{"compound": "CdGe2P4Zn", "space_group": "I-4, No. 82", "system": "missing Ge atom (v_Ge), site 2d at 0 0.5 0.75, in the growth that favours it most", "method": "r²SCAN with HSE06 band edges", "defect formation energy with EF halfway between the VBM and CBM [eV]": 1.72}
{"compound": "(0 0 1)-oriented HfPt4Sb4Ti2 surface", "space_group": "I-42m, No. 121", "system": "top layer a half-occupied layer of HfSb2, then 2 Pt, from the bulk band edges", "method": "HSE06", "ionization potential (IP) [eV]": 4.75}
{"compound": "Mg0.367Zn0.633SiAs2", "space_group": "I-42d, No. 122", "system": "substitutionally disordered alloy", "method": "r2SCAN", "volume per atom [Å³ per atom]": 22.2}
{"compound": "(1 1 0)-oriented CdCu4Ho surface", "space_group": "F-43m, No. 216", "system": "top layer 2 Cu, then HoCu2Cd", "method": "r2SCAN", "WF [eV]": 4.37}
{"compound": "NaP", "space_group": "P212121", "system": "C on P's site, site 4a at 0.11 0.56 0.53", "method": "r²SCAN with HSE06 band edges", "number of unpaired electrons per defect of charge +1": 0.00, "number of unpaired electrons per defect of charge 0": 1, "number of unpaired electrons per defect of charge -1": 0.00}
{"compound": "(1 1 1)-oriented Ga3RuY surface", "space_group": "Pm-3m, No. 221", "system": "top layer 3 Ga, then Ga and, on the other side, top layer 3 Y, then 3 Ga", "method": "r2SCAN", "average surface energy [J m⁻²]": 1.53, "azimuthally averaged mean surface stress (tensile > 0) [N/m]": 1.5}
{"compound": "ordered inverse spinel O4SnZn2", "space_group": "P4122, No. 91", "system": "H interstitial (H_i)", "method": "HSE06", "(+1/0) donor level above the valence band [eV]": 3.29, "(+1/0) donor level below the conduction band [eV]": 0.03}
{"compound": "(0 1 0)-oriented ordered Mg0.5Zn0.5O surface", "space_group": "Pmc21, No. 26", "system": "top layer ZnO, then MgO, from the bulk band edges", "method": "r2SCAN", "ionization potential (IP) [eV]": 6.65}
{"compound": "MgVCrO4", "space_group": "I41/a", "system": "random alloy", "method": "r²SCAN+U", "E_mix [meV per atom]": 5.3, "regular-solution interaction parameter [eV per shared site]": 0.075, "spin magnetisation per atom [μB/atom]": 0.00, "mass per unit volume [g/cm^3]": 4.30, "relative volume deviation from Vegard's law [%]": 0.1}
{"compound": "MoS2Se2W", "space_group": "P-6m2, No. 187", "system": "Cr substitutional on W (Cr_W)", "method": "HSE06", "(0/-1) acceptor level above the valence band [eV]": 0.40, "(0/-1) acceptor level below the conduction band [eV]": 0.85}
{"compound": "(10-11)-oriented B6Ba7O18Zr surface", "space_group": "R-3, No. 148", "system": "top layer Ba, then 2 O, from the bulk band edges", "method": "r2SCAN", "CBM depth below vacuum [eV]": -0.42}
{"compound": "(0 0 1)-oriented O4SSn surface", "space_group": "P-1, No. 2", "system": "top layer a half-occupied layer of O, then S", "method": "r²SCAN+rVV10", "shift of the outer O atoms toward the vacuum, relative to the slab midplane [angstrom]": -0.52}
{"compound": "(0 0 1)-oriented FeLaSi surface", "space_group": "P4/nmm, No. 129", "system": "top layer La, then Si", "method": "r2SCAN", "m_loc of the uppermost Fe sites [μ_B]": 2.30}
{"compound": "tetragonal O3SrZr", "system": "Nb substitutional on Zr (Nb_Zr)", "method": "r²SCAN with HSE06 band edges", "remark": "The perfect crystal gains by a distortion that a defect or a carrier set off in another calculation, so it is probably unstable at 0 K, and these numbers are for the undistorted form", "number of unpaired electrons per defect of charge +1": 0.00, "number of unpaired electrons per defect of charge 0": 1, "number of unpaired electrons per defect of charge -1": 2, "number of unpaired electrons per defect of charge -2": 3}
{"compound": "(1 0 0)-oriented Fe3Si surface", "space_group": "Fm-3m, No. 225", "system": "top layer FeSi, then 2 Fe", "method": "r2SCAN", "WF [eV]": 3.93}
{"compound": "NiAl2O4", "space_group": "P4122", "system": "(001) surface, ending in half a plane of Al over NiAlO4", "method": "r²SCAN+U", "ESS − EV (filled surface states) [eV]": 0.79, "lowest empty surface level below the bottom of the conduction band [eV]": 0.63, "half the trace of the surface stress tensor (tensile positive) [N/m]": 0.4}